Computed values

bare W(110), ordered monolayer of the thiol C18H38S (R-SH → RS* + ½ H2, R = octadecyl), 4.72 molecules per nm², 1 per cell
functional: rev-vdW-DF2
remark: this kind of calculation missed its lab check; such tilts were far too large
tilt of the tails from the surface normal: 34 degrees

reaction SiH4* → SiH3* + H* on Si-terminated PtSi(011) (axes b < a < c) precovered with 3.8 CH2CHCH2 per nm², A = 1.58 nm²
functional: r2SCAN+rVV10//rev-vdW-DF2
remark: not checked against measurements
reaction energy (each species adsorbed separately): -0.52 eV

a-InGaZnO₄ (6.9 OH/nm²), reaction O-H* + GaEt3 → O-GaEt2* + C2H6 (first ligand exchange), simulation cell of area 1.16 nm²
functional: r2SCAN+rVV10
remark: one patch of a glass that a learned potential made
highest occupied level of the slab (before the step, relative to vacuum): -5.87 eV
lowest unoccupied level of the slab (before the step, relative to vacuum): -4.00 eV
change in the cell's outward dipole (at the transition state, from the surface before the step): 0.06 e Å

tetragonal (P42/nmc) ZrO2 with N on 3.12% of the anion sites and compensating vacancies on 1.56% of the O sites, clamped to the polar phase's (001) plane at -2% biaxial strain, in its own lowest orientation, Zr32O61N2 cell
functional: DFT-LDA
remark: the same calculation in r2SCAN+rVV10 missed its lab check
energy relative to the polar Pca21 film: -19.5 meV per formula unit

SiH3Cl adsorbed on Si-terminated IrSi(011) (axes b < a < c) precovered with 4.4 PF3 per nm², A = 1.57 nm²
functional: rev-vdW-DF2
remark: this method missed its lab check on clean surfaces; an adsorbed state may be short-lived
change in adsorption energy from the clean surface (positive if weaker): 0.12 eV

ZrB2 (P6/mmm), Li migration by the vacancy mechanism, on Zr's site, paired with a vacancy of Zr
functional: optB86b-vdW on r2SCAN geometries
remark: the same calculation in r2SCAN missed its lab check; may not be converged with the cell's size; a lower, disordered structure isn't counted
activation energy of diffusion at a fixed vacancy concentration: 4.90 eV

β-Ga₂O₃ (010) surface without adsorbates, Ge atom (in GeH3; bonded to 3 H, and to O of the surface) of reacted GeH4 (split into GeH3 (on O) and H (on Ga)), 0.73 nm⁻² coverage
functional: HSE06 ΔSCF on r2SCAN+rVV10 geometries
remark: not checked against measurements; the surface is metastable, as it has a lower form; a 3p hole stands in for the 3d one; other products may be lower
core-level Ge 3d5/2 binding-energy shift (relative to Ge bonded to 4 H in gaseous GeH4): 0.20 eV

amorphous In-Ga-Zn oxide (In:Ga:Zn = 1:4:1), O atom (bonded to 1 In and 2 Ga; 2.87 Å from the defect) at an O vacancy holding one H (charge -1; as H on metal; the missing O was bonded to 1 In, 2 Ga and 1 Zn; nearest metals Zn at 2.1 Å, In at 2.2 Å, Ga at 2.2 Å, Ga at 2.8 Å and Zn at 3.1 Å)
functional: r²SCAN
remark: not checked against measurements; a learned potential made the glass; it may ionize in a larger cell; metals trap two of the electrons, and in HSE06 such forms are almost never as stable as charge +1; without the cell's charged background, about 0.2 eV higher per unit of positive charge; with the core hole its sign may differ
initial-state O 1s binding-energy shift (relative to its element's mean in the defect-free film): -0.25 eV
initial-state O 1s binding-energy shift (relative to the same atom without the defect): 0.17 eV

B3 aluminum arsenide, Ti on the Al site (TiAl), net spin moment: 0 μB for charge +1, 1 μB for charge 0
functional: r²SCAN
mass-weighted displacement ΔQ between the charge states (+1/0): 1.23 amu^½ Å
largest displacement of an atom between the charge states (+1/0): 0.05 Å

Ge substituted at the Ta position in non-crystalline Ru₃₇Ta₃₇N₂₆, averaged over the different sites
functional: r²SCAN
remark: a learned potential made the glass
Bader charge of Ge: 0.29 e
Bader volume of Ge: 14.6 Å³
magnetic moment of Ge: 0 μB
distance from Ge to its nearest atom: 2.20 Å

wurtzite AlN (P63mc), Ir on Al's site, net spin 2 μB at charge -2 and 1 μB at charge -3, in a metastable form at charge -3
functional: HISS
remark: this method missed its lab check
transition level above valence band (-2/-3): 5.78 eV
transition level below conduction band (-2/-3): 0.84 eV

OsAl (Pm-3m), free-standing 1.95 nm thick (100) film, 13 atomic layers, both faces Al-terminated, 300 K, current along [011]
functional: r²SCAN
remark: not checked against measurements
ballistic conductance per width: 27.0 G₀/nm
ballistic conductance per cross-sectional area: 1.07 ×10¹⁵ S/m²
ratio to the bulk's ballistic conductance per area: 0.792
ratio to the bulk's conductivity (at the same constant relaxation time): 0.726

CsCl-type RuAl(110) / one sheet of h-BN / CsCl-type RuAl(110) junction, listed from the bottom up, matched at 5:12:5 surface cells, strained by up to 1.4%, each crystal's close-packed rows turned from the last one's by 5° then 5°, taking the sheet's zigzag rows
functional: vdW-DF-cx
remark: the same calculation in r2SCAN missed its lab check; an idealized interface; a layer is distorted or partly rebuilt
work of adhesion (between the lower RuAl and the h-BN): 0.97 J/m²

amorphous gallium zinc oxide with an atomic Ga:Zn ratio of 1:2, Zn atom (bonded to 4 O; to 5 O without the defect; 2.71 Å from the defect) at an O vacancy holding one H (charge -1; as H on metal; the missing O was bonded to 4 Zn; nearest metals Zn at 1.7 Å, Zn at 2.0 Å, Zn at 2.3 Å, Zn at 2.7 Å and Zn at 3.3 Å)
functional: r²SCAN
remark: such values missed their lab check; a learned potential made the glass; it may ionize in a larger cell; metals trap two of the electrons, and in HSE06 such forms are almost never as stable as charge +1; includes a lasting rearrangement of the glass
quadrupole coupling C_Q of ⁶⁷Zn: 26.9 MHz
field-gradient asymmetry η: 0.28

molybdenum phosphide (MoP) (P6̄m2), interstitial Ta atom (Taᵢ)
functional: r²SCAN
remark: not checked against measurements; it pushes an atom of Mo off its site
solution energy (against bulk Ta): 6.94 eV

a shorted capacitor of tetragonal (P42/nmc) ZrO2 (100) between Pt(110) electrodes, 8 cation planes thick, clamped to the polar phase's lattice, pseudocubic indices, fourfold axis in the plane along the polar phase's long axis, fcc Pt strained to fit the film, abrupt single-domain model
functional: PBEsol with a finer k-mesh on r2SCAN+rVV10 geometries
remark: not checked against measurements; the electrode is strained by up to 5.3%; an electrode reconstructed; an electrode reconstructed in the reference capacitor
energy relative to the same capacitor with a polar film: 37 meV per formula unit

nitrogen diffusion along the CSL heterointerface of Rh(111) and Al-terminated α-phase Al₂O₃(0001), surface cell ratio 3:1, misorientation 30°, ε1 = -2.2% and ε2 = -2.2% in Al₂O₃
functional: r²SCAN
remark: this method missed its lab check; an idealized interface; some host atoms leave their sites in the lowest form; the cell's two interfaces act on each other across the thin layer
energy of the interstitial N above the most stable state of N there: 0.00 eV

corundum (aluminum oxide), Ga on the Al site neighboring Y on the Al site (GaAl–YAl), ground-state configuration in each charge state
functional: HSE
remark: not checked against measurements
transition level above valence band (0/-2): 7.34 eV
pressure coefficient of the transition level's height above the valence band (0/-2): 43 meV/GPa
pressure coefficient of the transition level's depth below the conduction band (0/-2): 8 meV/GPa

bare rutile TiO2(110), ordered monolayer of the thiol C6HF5S (R-SH → RS* + H*, R = pentafluorophenyl, H* on a surface anion), 2.61 molecules per nm², 1 per cell
functional: BEEF-vdW on rev-vdW-DF2 geometries
remark: this kind of calculation missed its lab check; sensitive to the slab's thickness; such changes were mostly too negative
change in work function on coating (the step in the vacuum level, with no band bending): 0.50 eV

zinc-blende indium phosphide, C on the P site neighboring C on the P site (CP–CP), charge +2, atom: C with 1 C at 1.26 Å and 1 In at 2.32 Å, part of the defect
functional: HSE06 ΔSCF on r2SCAN geometries
remark: such values missed their lab check; one k-point can split like atoms by about 0.3 eV
core-level C 1s binding-energy shift (relative to C on P's site at charge -1): 2.32 eV

Hf₀.₅Zr₀.₅O₂ (polar orthorhombic, Pca2_1) co-doped with Al on 3.12% and Gd on 3.12% of cation sites, with charge-compensating vacancies on 1.56% of the O sublattice, zero external stress, random alloy modelled by one Hf₁₅Zr₁₅AlGdO₆₃ SQS
functional: DFT-LDA
remark: not checked against measurements; 4f levels left out
calculated band gap (counting any defect levels): 3.66 eV

4H-silicon carbide, B on the C site neighboring Mg on the Si site (BC–MgSi), C(k) and Si(k) sites, spin moment 0 μB in the -1 charge state and 1 μB in the -2 charge state, with the -1 state in a metastable geometry
functional: r²SCAN
remark: such energies were too low in their lab check
vertical emission energy if radiative (electron capture at charge -1): 0.83 eV
vertical photoionization energy (electron release from charge -2): 1.55 eV
vertical emission energy if radiative (hole capture at charge -2): 1.06 eV
vertical photoionization energy (hole release from charge -1): 1.78 eV

subsurface H interstitial in TiSi(210) (Si/Ti termination), axes b < c < a, 1.0 H atoms/nm², most stable site up to 2.15 Å deep
functional: rev-vdW-DF2
height of H above the clean surface's top atoms: -1.73 Å
distance from H to the nearest Ti: 1.91 Å
Bader charge of H: -0.55 e

(101) surface of α-cristobalite SiO₂ with 4.9 Q³ silanols/nm², band of the O-H stretch of weakly hydrogen-bonded OH bonded to Si (the higher in wavenumber of 2 such; 4 modes per cell), simulation cell of 1.6 nm²
functional: HSE06-D3(BJ)
remark: such values missed their lab check in r2SCAN+rVV10
harmonic wavenumber (intensity-weighted mean): 3840 cm-1